DFT results

1. Ta2N (ditantalum nitride) in P-31m, dissolved Cd, rich limits set by the pure elements or spontaneous vacancies, ignoring other compounds: PBEsol on r²SCAN geometries (remark: not checked against measurements) equilibrium activation energy of diffusion as an interstitial, from its most stable site (Ta-rich) 6.70 eV, equilibrium activation energy of diffusion as an interstitial, from its most stable site (N-rich) 8.29 eV